Simulation summary

tetragonal tin dioxide (space group P42/mnm, tetragonal), rutile-type structure, shear on (001) along [010], other stresses relaxed by r2SCAN -> Sn-O bond length (most elongated bond of this type) under a shear strain of 0% 2.067 angstrom, Sn-O bond length (most elongated bond of this type) under a shear strain of 1.4% 2.073 angstrom, Sn-O bond length (most elongated bond of this type) under a shear strain of 3.5% 2.082 angstrom, Sn-O bond length (most elongated bond of this type) under a shear strain of 7% 2.099 angstrom, Sn-O bond length (most elongated bond of this type) under a shear strain of 10.5% 2.116 angstrom, Sn-O bond length (most elongated bond of this type) under a shear strain of 14% 2.135 angstrom